DFT results

Q: What does DFT-r2SCAN give for orthorhombic CuTa2O6 [Pmmm]?
A: The cohesive energy with spin-orbit coupling is 6.56 eV/atom.

Task: estimate the DFT-r2SCAN result for NaZnHf2F11 [C2/m, #12].
Answer: cohesive energy with spin-orbit coupling 5.28 eV/atom